Computed values

crystal & space group & functional & result \\
\hline
tetragonal Cr$_3$RhIr$_4$ & I4/mmm & DFT-r2SCAN & Cr 3d orbital occupancy per atom 5.0; chromium 3d band centre (filled states only, Fermi level at zero) -2.14 eV; Rh 4d orbital occupancy per atom 8.2; rhodium 4d band centre (filled states only, Fermi level at zero) -3.37 eV; Ir 5d orbital occupancy per atom 7.9; iridium 5d band centre (filled states only, Fermi level at zero) -3.40 eV \\
triclinic Li$_6$Ni$_2$O$_7$ & P-1 & r²SCAN+U & n-type DOS effective mass 4.8 mₑ; N$_C$ (300 K) 2.6e+20 cm^-3; energy separation to the next conduction band 0.51 eV; hole effective mass 3.0 mₑ; DOS effective mass m*$_{DOS}$ (holes) 5.7 mₑ; effective density of states in the valence band at room temperature 3.4e+20 cm^-3 \\